Calculated properties

Formula  Symmetry  Method  Bulk elastic modulus [GPa]
Ag2CdGeSe4  I-4  DFT (r2SCAN)  51
CaCoTi2O6  R3  r²SCAN+U  166
perovskite copper(II) selenite  Pnma, no. 62  r²SCAN+U  62
orthorhombic RaCdSiS4  Ama2, no. 40  r²SCAN+rVV10  37
tetragonal La3MnON4  I4/mcm, no. 140  r²SCAN+U  147
tetragonal ordered Hf0.25Zr0.5Ti0.25N  P4/mmm, no. 123  DFT (r2SCAN)  267
tetragonal ordered Tc3Ge0.5Si0.5  P4/mmm, no. 123  DFT-PBEsol  291
YZnSi  P-6m2  DFT (r2SCAN)  92
triclinic Tl2Sb2O(PO4)2  P-1, no. 2  DFT (r2SCAN)  15
orthorhombic CaMg5Au  Cmcm, no. 63  DFT (r2SCAN)  44
MnP-type platinum silicide  -  DFT (r2SCAN)  189
cubic La3Cu3Bi2Sb2  I213, no. 199  DFT (r2SCAN)  70